Calculated properties

Crystal	Space group	Functional	Remark	E<sub>form</sub> [eV atom⁻¹]
Mn<sub>4</sub>O<sub>5</sub>	Cmcm	DFT-r2SCAN	not the ground state; doubtful: it includes the strain energy of another functional's geometry	-2.0